Compound	Method	Result
Si primary knock-on atom in Si under +2.5% strain	our DFT code (PBE, frozen lattice)	Ed 7.98 eV; activation energy Ea for return to the lattice site 0.269 eV
Tl PKA in InP (ε = −2.5%)	VASP (LDA)	Ed 11.5 eV; activation energy Ea for return to the lattice site 0.444 eV; relaxation volume Ω_rel of the pair -16.0 Å^3
Al knocked out of GaAs at +0.3% strain	PBEsol Born-Oppenheimer dynamics	Ed 7.67 eV
Cd knocked out of AlP at +1% strain	PBEsol Born-Oppenheimer dynamics	Ed 6.35 eV
Si PKA in GaP (ε = +2.5%)	our DFT code (PBE, frozen lattice)	Ed 8.74 eV; activation energy Ea for return to the lattice site 1.36 eV
GaP with one In atom knocked off its site	VASP (LDA)	Ed 12.9 eV; threshold electron energy for displacement 463 keV; Frenkel-pair formation energy EFP 5.88 eV; relaxation volume Ω_rel of the pair -3.68 Å^3
Zn knocked out of GaP at +1% strain	VASP (LDA)	Ed 6.58 eV; activation energy Ea for return to the lattice site 0.253 eV; relaxation volume Ω_rel of the pair -2.62 Å^3
Hg PKA in AlP (ε = +1.5%)	VASP (LDA)	Ed 9.09 eV; threshold electron energy for displacement 543 keV; Frenkel-pair formation energy EFP 5.18 eV; relaxation volume Ω_rel of the pair -1.94 Å^3
Ge knocked out of GaAs at −1.5% strain	VASP (LDA)	Ed 9.16 eV; activation energy Ea for return to the lattice site 0.885 eV
Sn PKA in SiC (ε = −2%)	VASP (LDA)	Ed 41.2 eV; threshold electron energy for displacement 1080 keV; activation energy Ea for return to the lattice site 0.291 eV; relaxation volume Ω_rel of the pair 15.9 Å^3
Tl knocked out of GaSb at −1% strain	VASP (LDA)	Ed 8.82 eV; threshold electron energy for displacement 538 keV; Frenkel-pair formation energy EFP 2.98 eV; activation energy Ea for return to the lattice site 0.678 eV